Calculated properties

Task: estimate the r²SCAN+rVV10 result for La2O2Te [P-3m1].
Answer: calculated density 6.49 g/cm³ and cohesive energy 6.56 eV/atom

Task: estimate the r2SCAN meta-GGA result for double perovskite LiLa$_2$IrO$_6$.
Answer: calculated bandgap energy 0.38 eV

Q: What does LAK give for Sr$_3$P$_2$ [P$\bar{3}$m1]?
A: The calculated density is 3.33 g/cm³.
Experimentally, Sr3P2 (phase not stated) has a density of 2.68 g/cm³.

Task: estimate the r2SCAN meta-GGA result for Ba$_2$HfGeO$_6$ [Fm$\bar{3}$m].
Answer: volume per atom 13.1 Å3/atom

Task: estimate the HSE06+D3 result for Hg$_3$Te$_2$I$_2$ [I2$_1$3].
Answer: calculated smallest direct band-gap energy E$_g$,dir 2.43 eV, calculated density 7.66 g/cm³ and ΔE vs. competing phases 6 meV/atom
In the lab, Hg3Te2I2 (monoclinic, C2/c) shows a band gap of 2.1 eV and a density of 7.508 g/cm³ (calculated from X-ray cell).

Task: estimate the r2SCAN meta-GGA result for Sc4CSb2 [I4/mmm] (no spin).
Answer: calculated density 4.93 g/cm³, cohesive energy 5.11 eV/atom and DOS at the Fermi level 0.976 per eV per atom

Q: What does r²SCAN+rVV10 give for Cs$_2$TlInTe$_4$ [I$\bar{4}$2m]?
A: The E$_f$ is -0.81 eV/atom.

Q: What does PBEsol, harmonic give for Ba$_2$AuBi [Fm$\bar{3}$m] (element: Au)?
A: The 1D u$_{rms}$ (Au, 298 K, PBEsol) is 0.218 Å.